DFT results

With DFT-r2SCAN, we obtain for InHf₅ in Cmmm, orthorhombic a shortest Hf–Hf distance of 3.11 angstrom and a distance between the nearest hafnium and indium atoms of 3.12 angstrom.